DFT (r2SCAN) gives LaCuF6 in R-3 a formation energy of -3.0 eV per atom. DFT (r2SCAN) predicts that trigonal KMnOsO6 in P312 has a formation energy of -1.5 eV per atom. DFT (r2SCAN) gives tetragonal Sr2PdGa4Ge3 in P-4m2 a formation energy of -0.5 eV per atom. r2SCAN+rVV10 gives orthorhombic K2MnPo2 in Ibam a formation energy of -0.9 eV per atom. r2SCAN+U predicts that tetragonal SrCd2MnF8 in I-4 has a formation energy of -3.0 eV per atom. DFT (r2SCAN) gives orthorhombic Ba4Au3Ge in Pmm2 a formation energy of -0.7 eV per atom. DFT (r2SCAN) gives tetragonal Hf5Co4Pd in P4/mmm a formation energy of -0.4 eV per atom. DFT (r2SCAN) predicts that tetragonal Y4ScP5 in I4/m has a formation energy of -1.8 eV per atom. DFT (r2SCAN) predicts that orthorhombic AgGa4 in Cmcm has a formation energy of 0.1 eV per atom. DFT (r2SCAN) predicts that orthorhombic Pd5Pt6Cu in Immm has a formation energy of -0.1 eV per atom. r2SCAN+U predicts that orthorhombic NaMoO(P2O7) in P2_12_12_1 has a formation energy of -2.4 eV per atom. DFT (r2SCAN) gives tetragonal HfFe4Ge2 in P4_2/mnm a formation energy of -0.2 eV per atom. DFT (r2SCAN) gives NiTi2S4 in Cm a formation energy of -1.3 eV per atom. DFT (r2SCAN) predicts that orthorhombic Sc4Mo3 in Cmme has a formation energy of 0.1 eV per atom. r2SCAN+rVV10 predicts that cubic Cs3TeO4Cl in P-43m has a formation energy of -1.7 eV per atom. r2SCAN+U gives CaPm3Mn4O12 in Pm a formation energy of -2.9 eV per atom. DFT (r2SCAN) predicts that orthorhombic Ca5As2OS in Cmc2_1 has a formation energy of -2.0 eV per atom. r2SCAN+U gives monoclinic Ca3Co2O6 in C2/c a formation energy of -2.4 eV per atom. DFT (r2SCAN) gives orthorhombic Sc6AsS4 in Cmcm a formation energy of -1.8 eV per atom. DFT (r2SCAN) gives hexagonal Sc6FeGa2 in P-62m a formation energy of -0.3 eV per atom. DFT (r2SCAN) gives rhombohedral Rb2Ba(CO3)2 in R-3m a formation energy of -2.1 eV per atom. DFT (r2SCAN) predicts that rhombohedral CuAu4Al2 in R-3m has a formation energy of -0.3 eV per atom. DFT (r2SCAN) gives Ba2Pd5Ge4 in Cmce a formation energy of -0.7 eV per atom. DFT (r2SCAN) predicts that rhombohedral LaCu3S3 in R-3 has a formation energy of -1.0 eV per atom. DFT (r2SCAN) predicts that Nb5VSn2 in P-4m2 has a formation energy of -0.2 eV per atom. DFT (r2SCAN) predicts that rhombohedral LaPd4CuSb2 in R-3m has a formation energy of -0.6 eV per atom. DFT (r2SCAN) predicts that tetragonal MnCo3Ir12 in P4/mmm has a formation energy of 0.0 eV per atom. DFT (r2SCAN) predicts that cubic TiPdCuSn in F-43m has a formation energy of -0.4 eV per atom. DFT (r2SCAN) gives monoclinic Cu2Au2Zn7 in C2/m a formation energy of -0.2 eV per atom. r2SCAN+rVV10 predicts that monoclinic SrNi(CN)4·5H2O in C2/m has a formation energy of -0.7 eV per atom. r2SCAN+rVV10 gives tetragonal ReIn2H5 in I4mm a formation energy of 0.0 eV per atom. DFT (r2SCAN) predicts that tetragonal Ti3VNi12 in P4/mmm has a formation energy of -0.4 eV per atom.